Simulation summary

| compound | case | functional | remark | ΔE (free gas → permeation TS) [eV] |
|---|---|---|---|---|
| one NH3 molecule on free-standing monolayer h-BN with a ten-atom hole (two fused rings) whose 8 rim atoms each carry one H | the relaxed defect's two sides differ, and one is called the upper | rev-vdW-DF2 on r2SCAN+rVV10 geometries | r2SCAN+rVV10 missed its lab check on the few such cases measured; a lower path may be missing; partly strain, at r2SCAN+rVV10's lattice constant; only a gas that has settled in a well meets a barrier | -0.075 |